* hydroxylated monoclinic ZrO2(-111), with 4.5 bridging OH per nm², band of the bend of OH bonded to Hf and Zr (mixed with the bend of OH bonded to Hf and two Zr; the highest in wavenumber of 3 such; one mode per cell) at the reacting site after the step O-HfCl3* + H2O → O-HfCl2(OH)* + HCl (earlier: HfCl4 binds at O-H and loses Cl as HCl), 1.3 nm² cell: r2SCAN+rVV10 (remark: not checked against measurements; the product may have lower forms) out-of-plane IR intensity per cell 24 km/mol
* initially bare wurtzite ZnO(10-10), after adsorbing 3.0 HCl per nm², removal of one surface atom as H2O(g), 1.34 nm² cell: HSE06//r2SCAN+rVV10 (remark: not checked against measurements; an upper bound) lowest-energy removal cost among the sites examined, any ligands taken off the surface 3.01 eV
* amorphous GeSe2, reaction Se-Se + HCl → Se-Cl + H-Se of one molecule with one Se-Se bond, at one 2.35 Å bond picked as typical, with the attacked Se bonded to 1 Se and 1 Ge, and the leaving Se to 1 Se and 1 Ge at an angle of 99° to the bond: transition-state theory on r2SCAN+rVV10 (remark: not checked against measurements; a learned potential made the glass; other bonds change too; may be several orders of magnitude too high; rough, as the saddle's unstable mode wasn't resolved; no tunnelling or back reaction) log₁₀ k (k in s⁻¹, from the reactant complex, 25 °C) -15.7, log10 of the number of reactions per bond per second at 25 °C when equilibrated with the gas at 1 bar -15.9
* amorphous InGaZnO4 of low density (4.75 g/cm³), O atom (neighbours In at 2.08 Å (which has 5 O), In at 2.09 Å (6 O), In at 2.12 Å (5 O)), defect-free, quenched sample 6, 1 eV broadening, energy scale calibrated to ZnO's measured peak: r2SCAN with half a core hole (remark: such values missed their lab check; a learned potential made the glass) rising-edge energy at 0.25 Mb in the O K-edge absorption spectrum 530.88 eV, O K-edge XAS intensity-weighted average energy (IWAE, 528–548 eV) 538.19 eV, position of the 1st of 2 absorption peaks at the O K edge 533.1 eV, E_peak (O K-edge XAS, 2nd of 2 peaks) 537.8 eV
* F-modified Mo(110) (3.6 F nm⁻² added to the bare surface), recoil ejection of MoF from the surface, kick along the outward normal to the group MoF as a whole with ligands that it shared with its neighbours, which has 10 Mo-Mo and 2 F-Mo bonds to the surface and whose Mo lies 1.43 Å below the highest atom, 0.84 nm² cell at 0 K: DFT (r2SCAN) (remark: this method missed its lab check on differences between elements' cohesive energies) rigid separation energy of neutral MoF from the surface (no atoms relaxed) 8.88 eV
* bare Ti(0001), surface Ti atom (bonded to 9 Ti, and to F, O and 2 C of the adsorbate; 0.1 Å above the adsorbate-free surface's top heavy atom) beside reacted hexafluoroacetylacetone (enol) (split into C5HF4O2 (on Ti), 2 × F (on Ti) and H (on Ti)), coverage 0.84 per nm²: r2SCAN+rVV10 (remark: other products may be lower) shortest Ti–Ti bond 2.81 Å, Ti-Ti bond length (max) 2.99 Å, Ti–F bond length to the adsorbate 2.16 Å, Ti–O bond length to the adsorbate 2.17 Å, minimum Ti–C bond distance to the adsorbed species 2.42 Å, length of the longest titanium–carbon bond to the adsorbed species 2.46 Å
* Ca_W in free-standing monolayer 2H-WS2: rev-vdW-DF2 (remark: depends on the cell's size; such values missed their lab check) (1+/0) donor level above the valence band -0.10 eV, (1+/0) donor level below the conduction band 1.97 eV, absolute (+1/0) transition level (vacuum level = 0) -6.03 eV
* rutile germanium(IV) oxide, point defect Al_i, charge state +3, free-carrier scattering neglected, directionally averaged: r2SCAN + T-matrix and Boltzmann transport (remark: this method missed its lab check on dopants that give free carriers; the defect's scattering is probably a little low) defect density required to reduce the lattice thermal conductivity by 10% at 300 K 1e+19 cm⁻³, defect density required to reduce the lattice thermal conductivity by 50% at 300 K 1.6e+20 cm⁻³
* β-Si3N4(0001) with 6.0 NH2 and 6.0 NH per nm², band of the symmetric N-H stretch of NH2 bonded to Si (one mode per cell) at the reacting site after the step N-H* + HfI4 → N-HfI3* + HI, 1.5 nm² cell: DFT (PBEsol) (remark: such values missed their lab check in r2SCAN+rVV10; the product may have lower forms) harmonic frequency 3413 1/cm
* INT3 of H2F3⁻ attack on the Si-N bond of the Si₃N₄ cluster model Si(NH2)(OH)2-N(SiH3)2 in aqueous solution, 3 further explicit waters, etchant at 1 mol/L, associative path; at this point: adduct: B3LYP-D4/C-PCM Si–N distance to the leaving group 2.013 Å
* 4H-carborundum, Ti_Si–S_C complex, 4H polytype, charge state +2, C_3v symmetry: HSE06 at r2SCAN's lattice average distance between the defect S atom and 3 neighboring Si atoms 2.184 Å
* amorphous In-Ga-O with In:Ga = 2:1, O atom (neighbours Ga at 1.98 Å (which has 5 O), In at 2.11 Å (6 O), In at 2.16 Å (6 O), In at 2.19 Å (6 O)), no defects, quench #5, broadening = 1 eV, energy calibrated to expt. ZnO peak: LAK with a full core hole on r2SCAN geometries (remark: not checked against measurements; a learned potential made the glass) O K-edge absorption cross section at the 1st of 3 peaks 1.26 Mb, O K-edge XAS peak cross-section (peak 2 of 3) 0.76 Mb, absolute height of the 3rd of 3 oxygen K-edge absorption peaks 0.71 Mb
* interstitially incorporated Co in amorphous Y2Si2O7, total charge +2, EF halfway between the band edges, sample mean over cells with the metal at each cell's lowest-energy site: PBEsol on r2SCAN geometries (remark: not checked against measurements; a learned potential made the glass) heat of solution relative to bulk Co 2.30 eV, solution energy relative to a free Co atom -3.52 eV
* Si vacancy containing 3 extra H near the interface of an amorphous SiO2 film on amorphous InGaZnO4, 1.8 Å from interface 1 on the amorphous SiO2 side: hybrid DFT (HSE06) (remark: one site in one model; this method missed its lab check) isotropic 17O hyperfine parameter at the most spin-polarized atom in charge state +3 -40.7 MHz
* the gas-phase addition MoOCl4 + HBr → Mo(OH)BrCl4: transition-state theory with Eckart tunneling on PW6B95-D3(BJ)//ωB97X-D3(BJ) (remark: not checked against measurements; may be far slower at low pressure) base-10 logarithm of the limiting high-pressure rate constant k∞ in cm³ molecule⁻¹ s⁻¹ at 100 °C -26.8, base-10 logarithm of the limiting high-pressure rate constant k∞ in cm³ molecule⁻¹ s⁻¹ at 200 °C -24.1, base-10 logarithm of the limiting high-pressure rate constant k∞ in cm³ molecule⁻¹ s⁻¹ at 300 °C -22.2, base-10 logarithm of the limiting high-pressure rate constant k∞ in cm³ molecule⁻¹ s⁻¹ at 400 °C -20.8
* amorphous In-Ga-Zn oxide (In:Ga:Zn = 1:1:4), Zn atom (neighbours O at 1.91, 2.03 and 2.04 Å; H at 1.73 Å; nearest metal In at 3.13 Å; 1.58 Å from the defect) at an O vacancy holding one H (charge 0; as H on metal; the missing O was bonded to 1 In and 2 Zn; nearest metals Zn at 1.6 Å, In at 2.1 Å, In at 2.5 Å, Ga at 3.0 Å and Zn at 3.0 Å): DFT (r2SCAN) (remark: a learned potential made the glass; this form is never the stable one in HSE06) s-projected atomic spin population (PAW sphere) -0.002 electrons, l = 1 projected spin population in the atom's PAW augmentation sphere 0.003 electrons, d contribution to the atomic spin moment inside the PAW sphere 0.008 electrons
* amorphous Ga-Zn-O with Ga:Zn = 2:1, O atom (bonded to 2 Ga and 1 Zn; 2.81 Å from the defect) at interstitial H (charge -1; as H on metal; nearest metals Ga at 1.7 Å, Ga at 1.8 Å, Zn at 2.7 Å, Zn at 3.0 Å and Ga at 3.1 Å): HSE06 on r2SCAN geometries (remark: such values missed their lab check; a learned potential made the glass; usually not the lowest form at this charge) ¹⁷O quadrupole coupling constant (C_Q) 5.42 MHz
* reaction HfF4(g) + 1/2 H2(g) + NH3(g) → HfN(s) + 4 HF(g): r2SCAN+rVV10//rev-vdW-DF2 (remark: this method missed its lab check, putting depositions too far uphill) E_elec(products) − E_elec(reactants) 3.67 eV, Gibbs free energy change at 200 °C for gaseous reactants and products each at 1 bar 2.83 eV, Gibbs free energy change at 300 °C for gaseous reactants and products each at 1 bar 2.66 eV, Gibbs free energy change at 400 °C for gaseous reactants and products each at 1 bar 2.49 eV
* hydroxyl-terminated bixbyite In2O3(111) with 3.4 bridging OH groups per square nanometer, C atom (in C2H6GaO; bonded to 3 H and C) of the adsorbed product of the step O-GaEt2* + H2O → O-GaEt(OH)* + C2H6 (earlier: GaEt3 binds at O-H and loses Et as C2H6), at a coverage of 0.56/nm²: HSE06 ΔSCF on r2SCAN+rVV10 geometries (remark: not checked against measurements; the product may have lower forms) ΔEB(C 1s) relative to C bound to 3 H and C in the free Ga(C2H5)3 molecule -1.32 eV
* N substituting for O near the interface of Al2O3 on GaN(0001), 1.1 Å into the amorphous Al2O3 from interface 1, the Ga face, (0001), of GaN against Al2O3, at a site bonded to 2 Al + 1 Ga, Fermi level at the VBM of GaN, against N2 molecules and O2 molecules: hybrid DFT (HSE06) (remark: one site in one model; includes a wider rearrangement of the stack; not checked against measurements) formation energy (q = +4) 4.38 eV
* the intermediate in the aqueous oxidation of the Si-Si bond of SiF2-Si on an edge of a ten-atom cage cut from silicon and capped with H, as on a (100) face (a cluster model of silicon) by H2SO5, 3 further explicit waters, etchant at 1 mol/L, its parts already together, multistep oxidation; at this point: adduct: ωB97M-V/SMD//B3LYP-D4 Wiberg bond order between the central Si and the leaving Si 0.85, IAO net charge q(Si) of the central atom 1.22 e, IAO charge on the leaving Si -0.03 e, Wiberg bond index of the newly formed Si–O bond 0.52
* α-cristobalite SiO2(101) with a single-silanol density of 4.9 nm⁻², band of the symmetric Hf-N stretch of N bonded to two C and Hf (mixed with the rock of CH3 bonded to N; symmetric N-C stretch of CH3 bonded to N; one mode per cell) at the reacting site after the step La-O-H* + Hf(NMe2)4 → La-O-Hf(NMe2)3* + HNMe2 (earlier: LaCp3 binds at O-H and loses Cp as CpH, then H2O replaces the grafted group's Cp with OH, releasing CpH (twice)), slab model with a cell area of 1.6 nm²: DFT (PBEsol) (remark: another conformer than in r2SCAN+rVV10; other bonds also changed, which the equation doesn't show; the product may have lower forms) bond length averaged over the stretching bonds 2.038 Å
* N-vacancy defect near the interface between HfO2 and GaN(0001), 1.5 Å into the GaN from interface 1 (Ga-face (0001) GaN against HfO2), site bonded to 4 Ga: hybrid DFT (HSE06) (remark: one site in one model; one charge is only metastable; the defect moves or rebonds away from this site; includes a wider rearrangement of the stack; this method missed its lab check; includes rebonding) mass-weighted structural difference between the equilibrium geometries in charge states +1 and -1 24.1 amu^½ Å
* disilicon dinitride oxide, primary knock-on silicon atom, sinoite structure, axes c < b < a, bonded to 3 N and 1 O, 200-atom cell at 0 K, recoil about 3° off [010] and 31° from pointing at a bonded neighbour, passing 0.9 Å from the N atom 1.5 Å ahead, single trajectory at 51.4 eV: r2SCAN molecular dynamics kinetic energy of the primary knock-on atom at 36.39 fs 11.20 eV, kinetic energy of the primary knock-on atom at 55.87 fs 5.52 eV, kinetic energy of the primary knock-on atom at 83.44 fs 1.02 eV, kinetic energy of the primary knock-on atom at 124.99 fs 1.14 eV, kinetic energy of the primary knock-on atom at 186.59 fs 0.31 eV, kinetic energy of the primary knock-on atom at 275.96 fs 0.14 eV
* ScAl (Pm-3m), Mg migration by the vacancy mechanism, on Al's site, paired with a vacancy of Al: optB86b-vdW on r2SCAN geometries (remark: not checked against measurements) solute–vacancy binding enthalpy at 0 K (positive when the pair is bound) 0.00 eV
* substitutional In on an Al site near the amorphous Al2O3/amorphous InGa3Zn2O8 interface, layer: amorphous Al2O3, distance from interface 2: 1.3 Å, bonded atoms: 4 O: HISS (remark: one site in one model; shallow levels aren't counted) q for E_VBM ≤ EF ≤ E_CBM in a-InGa3Zn2O8 0.00 e
* polar o-Hf0.5Zr0.5O2 co-doped on the cation sublattice with Zn (6.25%) and W (6.25%), σ = 0, one Hf14Zr14Zn2W2O64 SQS supercell, coherent polarization reversal with polar/spacer layer exchange: DFT (PBEsol) (remark: not checked against measurements) energy of the polarization-reversed state with respect to the starting state, for a fixed dopant arrangement 6.8 meV per formula unit, half the switched polarization along c 53.3 μC/cm2
* wurtzite-phase AlN in which phosphorus occupies 8.33% of the anion positions, mechanically free, Al48P4N44 cell, homogeneous polarity inversion along the layered hexagonal pathway: r2SCAN+rVV10 (remark: this method missed its lab check; real films switch at far lower fields) Ec,int from the path's maximum slope, forward direction 41.3 MV/cm, backward-switching intrinsic Ec, from the steepest gradient of the energy–polarization path 41.2 MV/cm
* the reaction MoI4* → MoI3* + I* on Si-terminated Mo3Si(110) precovered with 7.4 CH3 per nm², 1.35 nm² cell: optB88-vdW//rev-vdW-DF2 (remark: the same calculation in rev-vdW-DF2 missed its lab check on clean surfaces' barriers; the layer has a lower arrangement that the search missed; the layer rearranges into a higher form than its reference, and a lower one may exist; only an estimate, as no saddle converged; it binds differently on the clean surface) TS energy shift, covered minus clean surface, gas-referenced 3.68 eV
* anatase TiO2 with 1 Lu for Ti and 1 Ta for Ti in 16 formula units, lowest arrangement found, stress-free, space group Pm, the ideal anatase cell's axes a ≤ b, single domain at 0 K and fixed strain: DFT (PBEsol) (remark: the same calculation in r2SCAN+rVV10 missed its lab check; the cell is polar, so this may be a frozen ferroelectric's response) avg. static dielectric constant κ 66.8, a-axis static dielectric constant 65.2, static permittivity εb 109, static dielectric constant along c 26.6
* GeSe glass, one H2O molecule, transition state at a single cell's bottleneck: centre to nearest atom of the empty glass 2.07 Å, shortest guest–glass separation H···Se 2.00 Å: r2SCAN+rVV10 (remark: a learned potential made the glass; bonds of the glass change; what the saddle joins is unconfirmed; the barrier is only a lower bound for its path; a lower path may be missing) harmonic vibrational frequency of the guest's highest mode with the glass atoms frozen 3410 1/cm, 2nd largest harmonic wavenumber of the guest species with the host immobilized 2860 1/cm, rigid-host harmonic frequency ω of guest mode 3 (in descending order of frequency) 1480 1/cm, 4th highest harmonic eigenfrequency of the guest with the glass immobilised 770 1/cm, 5th highest harmonic eigenfrequency of the guest with the glass immobilised 560 1/cm, 6th highest harmonic eigenfrequency of the guest with the glass immobilised 410 1/cm
* In-Ga-Zn oxide (amorphous, 1:4:1 metal atomic ratio), Ga atom (bonded to 5 O at 1.84 to 2.12 Å), quenched, defect-free, sample ID 6: DFT (r2SCAN) (remark: such values missed their lab check; a learned potential made the glass; the sign means little, as η is near 1) ⁷¹Ga quadrupolar coupling constant C_Q 16.0 MHz, quadrupolar asymmetry parameter ηQ 0.96